DFT results

[PBE+U] Li2ZnCrF7 (space group Ima2): maximum atom-resolved spin moment = 2.920 μB